H-covered GaP(001), 2×2 reconstructed, neutral Mg atom on Ga's site, one hydrogen atom per dimer, 1.18 nm² surface cell | rev-vdW-DF2//r2SCAN+rVV10 (remark: r2SCAN+rVV10 missed its lab check) | segregation energy from the tenth atomic layer to the second atomic layer (negative if favourable): -0.46 eV | segregation energy from the tenth atomic layer to the fourth atomic layer (negative if favourable): -0.38 eV | segregation energy from the tenth atomic layer to the sixth atomic layer (negative if favourable): -0.01 eV | segregation energy from the tenth atomic layer to the eighth atomic layer (negative if favourable): -0.07 eV